crystal & case & method & E_surf [J/m2] \\
\hline
hexagonal PbPt & (21-30)-oriented surface & DFT-r2SCAN & 0.77 \\